Simulation summary

[rev-vdW-DF2] reaction NiCp2(g) + 5 N2H4(g) → Ni(s) + 10 HCN(g) + 10 H2(g) (remark: this method missed its lab check, putting depositions too far uphill): electronic reaction energy = 9.71 eV, reaction free energy with each gas at 1 bar (200 °C) = -2.52 eV, reaction free energy with each gas at 1 bar (300 °C) = -4.49 eV, reaction free energy with each gas at 1 bar (400 °C) = -6.48 eV
[r2SCAN+rVV10//rev-vdW-DF2] reaction MoCp2Cl2(g) + 2/3 BH3(g) → Mo(s) + 2 CpH(g) + 2/3 BCl3(g) (remark: this method missed its lab check, putting depositions too far uphill): electronic reaction energy = -0.24 eV, reaction free energy with each gas at 1 bar (200 °C) = -1.13 eV, reaction free energy with each gas at 1 bar (300 °C) = -1.32 eV, reaction free energy with each gas at 1 bar (400 °C) = -1.49 eV
[r2SCAN+rVV10//rev-vdW-DF2] reaction Cu(hfac)(cod)(g) + 3/8 Si2H6(g) → Cu(s) + 3/4 SiH3OC(CF3)(CHC(CF3)(O))(g) + 5/8 cyclo[CH2CHCHCH2CHCHCHCH](g) + 3/8 cyclo[CHCHCHCHCHCHCHCH](g) + 3/8 C2H4(g) + 1/2 CO(g) + 3/2 HF(g), cod: 1,5-cyclooctadiene, hfac: hexafluoroacetylacetonate (remark: this method missed its lab check, putting depositions too far uphill): electronic reaction energy = 1.58 eV, reaction free energy with each gas at 1 bar (200 °C) = -0.79 eV, reaction free energy with each gas at 1 bar (300 °C) = -1.24 eV, reaction free energy with each gas at 1 bar (400 °C) = -1.69 eV
[optB88-vdW//rev-vdW-DF2] reaction Pt(CH3)2(cod)(g) + 25/4 O2(g) → Pt(s) + 10 CO(g) + 13/2 H2(g) + 5/2 H2O(g), cod: 1,5-cyclooctadiene (remark: this method missed its lab check, putting depositions too far uphill): electronic reaction energy = -13.36 eV, reaction free energy with each gas at 1 bar (200 °C) = -23.24 eV, reaction free energy with each gas at 1 bar (300 °C) = -24.95 eV, reaction free energy with each gas at 1 bar (400 °C) = -26.67 eV
[rev-vdW-DF2] reaction Rh(EtCp)(CO)2(g) → Rh(s) + cyclo[C(CHCH3)CHCHCHCH](g) + 2 CO(g) + 1/2 H2(g) (remark: this method missed its lab check, putting depositions too far uphill): electronic reaction energy = 2.54 eV, reaction free energy with each gas at 1 bar (200 °C) = 0.55 eV, reaction free energy with each gas at 1 bar (300 °C) = 0.19 eV, reaction free energy with each gas at 1 bar (400 °C) = -0.17 eV
[r2SCAN+rVV10//rev-vdW-DF2] reaction Co(iPr-amd)2(g) + 12 O2(g) → Co(s) + 12 CO2(g) + 4 HCN(g) + 15 H2(g), iPr-amd: N,N'-diisopropylacetamidinate (remark: this method missed its lab check, putting depositions too far uphill): electronic reaction energy = -33.95 eV, reaction free energy with each gas at 1 bar (200 °C) = -48.00 eV, reaction free energy with each gas at 1 bar (300 °C) = -50.31 eV, reaction free energy with each gas at 1 bar (400 °C) = -52.65 eV
[r2SCAN+rVV10//rev-vdW-DF2] reaction Ti(CH3)2Cp2(g) + 16 SiH2I2(g) → TiSi2(s) + 2 SiI4(g) + 12 SiI2(g) + 12 CH4(g) (remark: this method missed its lab check, putting depositions too far uphill): electronic reaction energy = 4.38 eV, reaction free energy with each gas at 1 bar (200 °C) = -0.30 eV, reaction free energy with each gas at 1 bar (300 °C) = -1.57 eV, reaction free energy with each gas at 1 bar (400 °C) = -2.81 eV
[RPBE//rev-vdW-DF2] the reaction Ru(PhEt)(chd)(g) + 7 N2H4(g) → Ru(s) + 14 HCN(g) + 16 H2(g), PhEt: ethylbenzene, chd: 1,3-cyclohexadiene (remark: this method missed its lab check, putting depositions too far uphill): electronic reaction energy = 13.85 eV, reaction free energy with each gas at 1 bar (200 °C) = -5.51 eV, reaction free energy with each gas at 1 bar (300 °C) = -8.62 eV, reaction free energy with each gas at 1 bar (400 °C) = -11.78 eV
[rev-vdW-DF2] reaction Ir(C2H4)2(acac)(g) → Ir(s) + 2 CH2CO(g) + 2 C2H4(g) + 1/2 C2H2(g) + H2(g), acac: acetylacetonate (remark: this method missed its lab check, putting depositions too far uphill): electronic reaction energy = 4.17 eV, reaction free energy with each gas at 1 bar (200 °C) = 0.20 eV, reaction free energy with each gas at 1 bar (300 °C) = -0.51 eV, reaction free energy with each gas at 1 bar (400 °C) = -1.21 eV
[RPBE//rev-vdW-DF2] the reaction 2 Ni(acac)2(g) + 7 AlI3(g) + 13/2 H2(g) → Ni2Al3(s) + 4 Al(acac)I2(g) + 13 HI(g), acac: acetylacetonate (remark: this method missed its lab check, putting depositions too far uphill): electronic reaction energy = 0.13 eV, reaction free energy with each gas at 1 bar (200 °C) = -0.97 eV, reaction free energy with each gas at 1 bar (300 °C) = -1.15 eV, reaction free energy with each gas at 1 bar (400 °C) = -1.33 eV